When 10H-carborundum (P3m1) (at 15 GPa) is calculated with GGA-PBE, the computed smallest direct gap is 3.116 eV. When SiC (cubic, F-43m) at ambient pressure is measured, the smallest direct gap is 6.0 eV (300 K).